Computed values

Compound; System; Functional; Outward displacement of the Zn atom [Å]; Number of surface atoms still bonded to the Zn atom
bare (10-10) surface of wurtzite ZnO; "top Zn atom (originally bonded to 3 O) carrying 1 dmae (the surface has 1 H on its O atoms; dmae = 2-dimethylaminoethoxide), lateral cell area of 1.34 nm²"; r²SCAN+rVV10; 0.22; 2